wurtzite MgTe (11-20) surface (#186), thickness t = 11.4 Å by HSE06@PBE → calculated minimum direct energy gap 3.440 eV; vs experimental value: bulk MgTe (β, wurtzite, P63mc): band gap = 3.49 eV (direct)